DFT results

With r2SCAN, we obtain for SnPt4Mg5 (P4/mmm) a Mg–Pt nearest-neighbor distance of 2.70 angstrom and a shortest Sn–Sn bond length of 3.02 angstrom.

With r2SCAN, we obtain for NiZr3Sc3Te2 (P-62m) an average volume per atom of 21.6 A^3/atom.

With r²SCAN with spin–orbit coupling, we obtain for Cs2KInH6 (Fm-3m) a valence-band spin-splitting energy of 0.00 meV, a valence-band spin-splitting constant of 0.00 eV Å, a conduction-band spin splitting of 0.00 meV and a spin-splitting coefficient α for conduction electrons of 0.00 eV Å.

Calculations on C16H18Cl2O2Sn (P-1) with r²SCAN with spin–orbit coupling yield a valence-band spin-splitting energy of 0.00 meV, a valence-band spin-splitting constant of 0.00 eV Å, a conduction-band spin splitting of 0.00 meV and a spin-splitting coefficient α for conduction electrons of 0.00 eV Å.

Calculations on Mg2In3Sn2 (P-1) with r2SCAN yield a bulk elastic modulus of 46 GPa.

Calculations on Al22Y3La3 (Cm) with r2SCAN (remark: metallic, and in good metals electrons carry most of the heat) yield a B/G ratio of 1.63, a speed of longitudinal sound waves of 6.12 km/s, a transverse elastic wave velocity vt of 3.55 km/s, an average acoustic velocity of 3.94 km/s, a Debye temperature θD of 431 K and a minimum lattice thermal conductivity of 0.99 W m⁻¹ K⁻¹.

Calculations on SrCu3Sn2 (C2/m) with r2SCAN yield a density of states at the Fermi energy of 0.36 per eV per atom.

With r2SCAN, we obtain for the 121Sb Mössbauer spectrum of Rh3La2Sb2 (I213) a Sb isomer shift δ (vs. InSb) of 0.60 mm/s, an eQV_zz(Sb) of 8.86 mm/s, a Vzz(Sb) of -20.2 ×10²¹ V/m² and an EFG asymmetry (Sb) of 0.00.

Calculations on CrGaMgO4 (P4122) with r²SCAN+U yield an average volume per atom of 10.4 A^3/atom.

Calculations on NiZnHgF6 (P-31c) with r²SCAN+U yield a bulk elastic modulus of 90 GPa.

With r2SCAN, we obtain for PdIrMgY (F-43m) a number of 4d electrons per yttrium atom in filled states of 2.2, an occupied Y 4d band center relative to the Fermi level of -2.86 eV, a number of 5d electrons per iridium atom in filled states of 8.4, an occupied Ir 5d band center relative to the Fermi level of -2.23 eV, a number of 4d electrons per palladium atom in filled states of 9.4 and an occupied Pd 4d band center relative to the Fermi level of -3.28 eV.

With r2SCAN, we obtain for Y2In3Ge (Pmm2) a bare Drude plasma energy of 3.93 eV, a smallest principal value of unscreened ħω_p of 3.77 eV, a lowest plasmon frequency of 13.05 eV, a quasi-static Q_LSPR (−ε1/ε2) at 633 nm of 0.11, a solar absorptance αs (opaque) of 40 % and a T_vis of a 10 nm film of 20 %.

Calculations on CaPdF4 (P21/c) with r2SCAN yield an average palladium spin moment with its induced spin polarisation included of 2 μ_B.

With r²SCAN+rVV10, we obtain for C9H10ClN3O5Ru (P-1) an energy above the convex hull of 245 meV per atom, an atomisation energy per atom of 4.86 eV/atom and a D_calc of 2.02 g/cm^3.

Calculations on weberite-type NbLa3O7 (Pnma) with r2SCAN yield a bulk modulus (K) of 101 GPa.

With r²SCAN+rVV10, we obtain for CsNaAg2Cl4 (I222) a Vzz(Cs) of 2.22 ×10²¹ V/m², an EFG asymmetry (Cs) of 0.80, an absolute value of the nuclear quadrupole coupling constant of cesium of 0.184 MHz, a maximum cesium nuclear quadrupole resonance (NQR) frequency of 0.037 MHz, a Vzz(Na) of -0.21 ×10²¹ V/m² and an EFG asymmetry (Na) of 0.35.